Computed values

Crystal, Symmetry, Method, Result
Cd2AlIn3O8, R-3m, MACE-MPA-0 (machine-learned potential), volume 13 Å³/atom
Mg2RuGa, P6_3/mmc, HSE06, density of states within about 0.2 eV of the Fermi level 0.424 states/eV per atom